Calculated properties

formula, symmetry, case, method, remark, result
intermetallic MoRe(10-10), R-3m, 5.6 Å thick film, PET-OMat-S (machine-learned potential), -, surface energy 2.8 J/m²
In2GaAlP4 (indium gallium aluminum phosphide), P3m1, "(11-20) facet, 6.1 Å thick film", r²SCAN+SOC, doubtful: it includes the strain energy of another functional's geometry, surface energy 0.8 J/m²
ZrPI, -, 2D sheet, r²SCAN+rVV10, -, theoretical largest energy gap near the Fermi level 2.010 eV; theoretical occupied-unoccupied gap 2.010 eV
hcp Al, P63/mmc, -, MS2, -, density of states within about 0.4 eV of the Fermi energy 0.413 states/eV per atom